Calculated properties

| compound | symmetry | system | theory | remark | result |
|---|---|---|---|---|---|
| CO₂ adsorbed on (112)-oriented, Si-terminated tetragonal MoSi₂ after prior adsorption of 12.1 O atoms/nm² | - | surface cell area 1.24 nm² | rev-vdW-DF2 | the surface itself rearranges; the layer rearranges into a higher form than its reference, and a lower one may exist; the layer has a lower arrangement that the search missed; may include a further rebuilding of the surface | shortest O–Si bond length between adsorbate and surface 1.71 Å; shortest C–Mo bond length between adsorbate and surface 2.19 Å; shortest C–Si bond length between adsorbate and surface 2.36 Å; longest O-C bond length in the adsorbate 1.36 Å |
| clean Cu(111) surface | - | surface Cu atom (bonded to 9 Cu, and to In of the adsorbate; level with the adsorbate-free surface's top heavy atom; one of 3 alike) beside the adsorbed product of the step InMe3 → InMe2* + Me*, θ = 1.14 nm⁻² | PBEsol ΔSCF on r2SCAN+rVV10 geometries | its lab check passed, but had no case like this; the product may have lower forms | Cu 2p3/2 BE (vs. E_F, one-point calibration to experiment) 932.74 eV; Cu 2p3/2 binding energy shift relative to the substrate peak -0.07 eV |
| wurtzite GaN | P63mc | In on Ga's site next to a vacancy of Ga, net spin 3 μB at charge 0 and 2 μB at charge -1 | HISS + one-dimensional multiphonon theory with HSE06 coupling | the spin is unsure; from an extrapolated curve; other routes probably dominate; such values missed their lab check badly, and real capture can be far faster | electron capture cross section by direct multiphonon emission at 300 K for the defect in charge state 0 3.4e-24 cm²; hole capture cross section by direct multiphonon emission at 300 K for the defect in charge state -1 4.7e-18 cm² |
| polar orthorhombic (Pca21) ZrO₂ with Ti on 12.5% of the cation sites | - | film orientation (111), biaxial strain -2%, one Zr₂₈Ti₄O₆₄ SQS, switching path: uniform, via Pbcm, oxygen through the cation planes | GGA-PBEsol | not checked against measurements | energy barrier for polarization reversal 88.2 meV per formula unit; energy of the switched state referenced to the as-built state, dopants staying on the same sites -4.4 meV per formula unit; half the switched polarization along c 65.6 μC/cm2 |
| β-Si₃N₄(0001) surface terminated with 6.0 NH₂ and 6.0 NH per nm² | - | band of the rock of NH2 bonded to Si (mixed with the bend of NH bonded to two Si; the lower in wavenumber of 2 such; one mode per cell) at the reacting site before the step N-MoF5* + NH3 → N-MoF4(NH2)* + HF (earlier: MoF6 binds at N-H and loses F as HF; one surface proton had also moved), cell area 1.5 nm² | r2SCAN+rVV10 | - | participation of the named motion in the band 63 % |
| unsupported (111) nanosheet comprising 6 cationic layers of orthorhombic Pca21-HfO₂ | - | polar axis c, with 1 × (OH⁻ added on the positive face and H⁺ added on the negative face), doped with 1 La for Hf and 1 interstitial H per 45 Å² cell, dopants in the outermost cation layer at the polarization's negative face | r2SCAN+rVV10 | this method missed its lab check | La segregation energy with respect to the middle of the slab (negative values favour segregation) -2.459 eV per La |
| a regular Si atom (as a self-trapping site) near the interface of La-doped HfO2/SiO2 on Si(001) | - | 1.6 Å into the amorphous SiO2 from interface 2, the first interface of SiO2 with HfO2, at a site bonded to 4 O | r²SCAN | one site in one model; shallow levels aren't counted | charge state of lowest formation energy over the whole Si band gap 0.00 e |
| rhombohedral LaAlO3 | R-3c | Cu on Al's site, net spin 2 μB at charge 0 and 1 μB at charge -1 | HISS | this method missed its lab check | (0/-1) acceptor level above the valence band 2.17 eV; (0/-1) acceptor level below the conduction band 3.99 eV |
| zirconium silicate (ZrSiO₄) | I4₁/amd, No. 141 | Al substitutional on Si next to a N substitutional on O, charge +3, C1 symmetry, local vibrational mode: the only one, mainly a stretch of O-N | r²SCAN | its lab check passed, but had no case like this | harmonic vibrational frequency 1810 1/cm; localised-mode wavenumber in the harmonic approximation for ¹⁵N rather than ¹⁴N on the defect's N site 1777 1/cm; harmonic vibrational frequency with ¹⁸O substituted for ¹⁶O at an O site 1.16 Å from the defect N atom 1764 1/cm |
| (3OH + H₂O)/AlN(0001) with one adsorbate on each top-layer Al | - | N atom (in C8H26HfN4; bonded to H, 2 C and Hf; donating an H bond to O; one of 2 alike) of reacted Hf(NMe2)4 (turned into C8H26HfN4 (with H2 from the slab, on O)), θ = 1.00 nm⁻² | r2SCAN on r2SCAN+rVV10 geometries | the slab has an unscreened polarization field; the surface is metastable, as it has a lower form; other products may be lower | ground-state QTAIM charge of N -1.28 e; QTAIM charge of N in the presence of the core hole, including the hole's charge -1.23 e; Bader electron gain ΔN of the adsorbate in response to core ionization (overestimates the transferred charge) 0.13; highest minus lowest initial-state N 1s core-level shift (CLS) among like atoms 0.24 eV |
| hexagonal La2O3 | P-3m1 | N on O's site next to a vacancy of O, charge 0, at a 4-fold site of O and a 6-fold site of O, Cs symmetry | RPBE at r2SCAN's lattice | - | average distance between the defect N atom and 3 neighboring La atoms 2.337 Å |
| clean Ru(0001) surface | - | band of the antisymmetric deformation of CH3 bonded to three Ru (2 modes per cell) at the reacting site before the step Me* → CH2* + H* (earlier: Me is adsorbed alone), cell area 1.0 nm² | rev-vdW-DF2 | not checked against measurements | IR band intensity per simulation cell (electric field along the surface normal) 0.0 km/mol |
| reaction SiH3CH3* → CH3* + SiH3* on Co/Si-terminated CoSi(100) precovered with 3.2 Me-amd per nm² | - | 1.56 nm² cell, Me-amd: N,N'-dimethylacetamidinate | harmonic transition-state theory on RPBE//rev-vdW-DF2 | it may split as it lands; the layer has a lower arrangement that the search missed; the reactant is unbound in this method, so this means little | log10 k_f(200 °C) in s⁻¹ -4.1; log10 k_f(300 °C) in s⁻¹ -1.2; log10 k_f(400 °C) in s⁻¹ 0.9 |
| wurtzite Al₀.₆₇Sc₀.₃₃N(0001) film sandwiched between Si-terminated CoSi₂(111) electrodes under short-circuit conditions | - | 8 cation planes thick, ordered alloy with zigzag chains of the rarer cation, fluorite-type CoSi2 strained to fit the film, abrupt single-domain model, polarized from bottom to top, with one N vacancy in the outermost layer at the bottom interface, one per 83 Å², neutral cell | PBEsol with a finer k-mesh on r2SCAN+rVV10 geometries | not checked against measurements; an electrode reconstructed | defect formation energy of the vacancy (chemical potential from N₂ at 0 K, no correction applied) 2.52 eV |
| a single Cu adatom on V(110) | - | - | GGA-PBEsol | the same calculation in r2SCAN+rVV10 missed its lab check on metal adatoms | atomic adsorption energy with respect to the isolated atom (negative means binding) -3.872 eV |
| amorphous In-Ga mixed oxide with a molar In-to-Ga ratio of 1:2 | - | Ga atom (bonded to 4 O; 3.58 Å from the defect) at an O vacancy with one H 4.3 Å away (charge +1; as H on metal; the missing O was bonded to 1 In and 2 Ga; the metals nearest to the vacant site are Ga at 1.9 Å, In at 2.0 Å, Ga at 2.3 Å, In at 2.9 Å and Ga at 3.5 Å) | LAK on r2SCAN geometries | such values missed their lab check; a learned potential made the glass | ⁷¹Ga C_Q -20.0 MHz |